| Compound | Symmetry | Case | Functional | Remark | Result |
|---|---|---|---|---|---|
| monoclinic HfO2 | P21/c | C on O's site, charge +1, spin 1/2, on the O site with 3 Hf at a mean 2.08 Å, about C1 symmetry, nucleus: O with 1 C at 1.46 Å and 3 Hf at 2.20 to 2.22 Å, 1.46 Å from the atom with the most spin | HSE06 | - | isotropic hyperfine interaction with the oxygen-17 nucleus -10.3 MHz; ¹⁷O dipolar hyperfine coupling T (A∥ = a_iso + 2T) -11.3 MHz; C_Q(¹⁷O) -7.40 MHz; η_EFG 0.41; net unpaired spin inside the atomic Voronoi polyhedron 0.069 electrons; spin-up minus spin-down s occupation in the atom's PAW sphere 0.001 electrons |
| the reaction Rh(CH2CHCH2)3* + O* → Rh(CH2CHCH2)2* + CH2CH(CH2)O* on Rh(211) | - | - | RPBE//rev-vdW-DF2 | this method puts whole depositions too far uphill | energy change of the surface reaction, each species adsorbed on its own 0.12 eV |
| rock-salt MgO with 2 Be for Mg in 16 formula units | - | one quasi-random cell, (001) film at +1% biaxial strain, space group P1, pseudocubic axes a ≤ b | PBEsol on r²SCAN+rVV10 geometries | this method missed its lab check | ε_∞ along a 3.19; optical dielectric constant along the b axis 3.21; ε_∞ (E ∥ c) 3.17 |
| CuAl₂ | I4/mcm, No. 140 | Zr replacing Cu | RPBE on r²SCAN geometries | not checked against measurements | Zr impurity formation energy, referenced to bulk Zr and bulk Cu 1.48 eV |
| rutile TiO2 with 1 Sn for Ti in 8 formula units | - | (101) film clamped to the lattice of MoO2, space group P1 | PBEsol | not checked against measurements; for one orientation of the dopants | strain energy relative to the unstrained cell 56.6 meV per formula unit; mean of the two in-plane principal stresses (tension taken as positive) 7.5 GPa; in-plane strain imposed via the basal lattice parameter (positive = tensile) 4.82 %; in-plane strain imposed via lattice parameter c (positive = tensile) -6.74 % |
| Si(100) (2×1) reconstructed surface with every dimer atom capped by one H | - | reaction Si-H* + MoCl5 → Si-MoCl4* + HCl at a full inhibitor layer of butylphosphonic acid (bound by BuPO3H2 + H* → PC4H10O3* + H2; 5.1 per nm²), less one molecule per cell,, supercell area of 1.18 nm² | rev-vdW-DF2//r²SCAN+rVV10 | not checked against measurements | ΔE_r for forming the adsorbed products from the non-interacting reactants 2.42 eV |
| HF/α-MoO₃(010) adsorption system (3.1 molecules nm⁻², initially clean surface) | - | cell area 1.29 nm² | r²SCAN+rVV10 | the slab may be too thin | HOMO level of the slab's upper half relative to vacuum -8.94 eV; LUMO energy of the top half of the slab with respect to the vacuum level -6.61 eV |
| H_i defect in amorphous In-Ga-Zn oxide, cation ratio In:Ga:Zn = 4:1:1 | - | 174-atom cell, configuration 6, Fermi energy at the conduction band edge, ½H₂ reference | HSE06 (relaxed in HSE06) | a learned potential made the glass; the activation energy is too high, to judge by measurements | sum of the lowest formation energy and the long-range migration barrier, charge +1 -0.04 eV |
| low-density a-InGaZnO₄ (ρ = 5.24 g/cm³) | - | In atom (bonded to 5 O; to 6 O without the defect; 3.66 Å from the defect) at interstitial H (charge -1; as a hydroxyl; nearest metals Zn at 2.5 Å, In at 2.5 Å, In at 2.6 Å, Zn at 2.6 Å and In at 3.6 Å) | r2SCAN | such values missed their lab check, which had only other elements; a learned potential made the glass; metals trap two of the electrons, and in HSE06 such forms are almost never as stable as charge +1; includes a lasting rearrangement of the glass | indium-115 quadrupolar coupling C_Q 217 MHz; quadrupolar asymmetry 0.74 |
| amorphous SiO2 with 4.1 OH per nm² | - | reaction [C2H3O2]* + Ti(NMe2)4 → NMe2* + [C2H3O2]Ti(NMe2)3 (Ti(NMe2)4 = tetrakis(dimethylamido)titanium) at a full inhibitor layer of acetic acid (bound by AcOH + OH* → C2H3O2* + H2O; 3.4 per nm²), 1.45 nm² cell | rev-vdW-DF2//r²SCAN+rVV10 | not checked against measurements; from a constrained structure, not a true saddle; one patch of a glass that a learned potential made; the slab has a lower form | E_TS − E(separated reactants) 0.17 eV; activation barrier from the adsorbed state 0.79 eV |
| trivalent silicon defect (neighbors: 2 Ge + 1 Si) near the interface of Si-lattice-matched strained Si₀.₇₅Ge₀.₂₅(001) with a HfO₂-on-SiO₂ dielectric | - | 0.6 Å into the Si0.75Ge0.25 from interface 4, the lower (001) face of Si0.75Ge0.25 against SiO2, total charge 0, reaction: Si• + HCl → Si-Cl + H | r²SCAN+rVV10 | one path at one site in one model; a route with other bond changes is lower; the released atom ends up bonded, not free; not checked against measurements | energy barrier from the initial state to the transition state 0.38 eV; backward barrier 0.82 eV |
| Ce-doped polar orthorhombic Hf₀.₅Zr₀.₅O₂ (Pca2₁) with Ce on 25% of cation sites | - | fully relaxed Hf₁₂Zr₁₂Ce₈O₆₄ supercell, one special quasi-random structure | HSE06 | not checked against measurements; the polar phase is strongly distorted | theoretical E_gap (counting any defect levels) 3.88 eV |
| Al-doped rutile TiO₂ with 2 Al replacing Ti and 1 O vacancy per 16 formula units | - | film orientation: (110), strain: 50% of that for lattice match to IrO₂, configuration: lowest-energy found, space group: Cm, axes: ideal rutile (a ≤ b) | LDA | not checked against measurements; the rutile cell can't hold a distortion that may lower it; for one orientation of the dopants | unit cell parameter a 4.480 Å; b 4.480 Å; cell length c 3.026 Å; formula unit volume V_fu 30.37 Å3; largest absolute difference between a cell angle and 90° 0.9 deg |
| •N=Si2 center near the interface of Si₃N₄ on Si(001) | - | 3.3 Å into the amorphous Si3N4 from interface 1, total charge 0, reaction: N-H + H′2 → N-H′ + HH′ | HISS | one path at one site in one model; not checked against measurements | IS energy vs. isolated neutral passivated site + H₂(g) 0.48 eV; transition-state energy relative to the isolated neutral passivated site and gas-phase H₂ 3.71 eV; final-state energy relative to the isolated neutral passivated site and gas-phase H₂ 0.23 eV |
| HfO₂:Al (Pca2₁, 6.25% cation-site substitution, 1.56% of O sites vacant for charge balance) | - | Hf₃₀Al₂O₆₃ SQS (one configuration), (001) film strained biaxially by 0%, collective polarization reversal with role reversal of polar and spacer layers | r²SCAN+rVV10 | - | transition-state cell volume normalised by the number of cation sites 32.91 Å3; theoretical E_gap (at the transition state) 4.37 eV |
| RuCp2 adsorbed on β-Si3N4(0001) with 6.0 F and 6.0 NH per nm² | - | not dissociated, surface concentration 0.67E14 cm-2 | RPA+rSE@PBEsol//r²SCAN+rVV10 | not checked against measurements | E_slab+ads − E_slab − E_ads,free -0.48 eV |